Simulation summary

According to PET-OMat-S (machine-learned potential), AlGaNP (space group P3m1, no. 156) has a formation energy of -0.4 eV/atom.
At the DFT (LDA) level, MnP-type NiSi ((001)-plane biaxial strain: -0.8%) (remark: doubtful: the k-mesh, or the interpolation on it, may be too coarse) shows a density of states within about 0.2 eV of the Fermi level of 0.263 states/eV per atom.
According to Tersoff (force field), C5Si3 (space group P-43m, no. 215) ((001)-plane biaxial strain: -1.5%) has a volume of 9 Å³/atom.
According to HSE06@PBE, ordered Cd0.25Mg0.25Zn0.5Se (space group P-42m, no. 111) ((110)-plane biaxial strain: +2.4%) has a calculated band gap of 1.8 eV.